First-principles data

At the RPBE level, the (10-10) AlTi4N3 MAX phase surface shows an E_ads(O) from RPBE of -2.275 eV.
At the RPBE level, the (0001) surface of Ca3Pt8Hg [R3m] shows an E_ads(O) from RPBE of 0.46 eV, a DFT-RPBE OH adsorption energy of -0.50 eV and an E_ads(O) − E_ads(OH) (RPBE) of 0.95 eV.
According to RPBE, the (001) surface of barium iridium oxide (Ba2IrO5) [Pnma, no. 62] has an E_ads(O) from RPBE of 2.70 eV, an E_ads(Cl) from RPBE of -0.05 eV and a RPBE adsorption energy difference E_ads(O) − E_ads(Cl) of 2.76 eV.
At the RPBE level, the (110) C11b Zr2Cu surface shows an E_ads(O) from RPBE of -2.75 eV.
According to RPBE, the (010) Cu2GeSe2S surface [Imm2, no. 44] has an E_ads(O) from RPBE of 2.13 eV, a DFT-RPBE OH adsorption energy of 1.17 eV and an E_ads(O) − E_ads(OH) (RPBE) of 0.96 eV.
According to RPBE, the (111) surface of niobium silicide (NbSi) [Cmcm, no. 63] has an E_ads(O) from RPBE of -0.644 eV.
According to RPBE, Rh6CuIn3Ga2 [Cmmm] has an E_ads(O) from RPBE of 0.866 eV, a DFT-RPBE OOH adsorption energy of 3.66 eV and an E_ads(O) − E_ads(OOH) (RPBE) of -2.80 eV.
At the RPBE level, the (011) VWAsP surface [Pmn21, no. 31] shows an E_ads(O) from RPBE of -0.97 eV.
According to RPBE, the (102) Cu3AsSe4 surface [I-42m, no. 121] has an E_ads(O) from RPBE of 1.70 eV, a DFT-RPBE OH adsorption energy of 0.65 eV and an E_ads(O) − E_ads(OH) (RPBE) of 1.05 eV.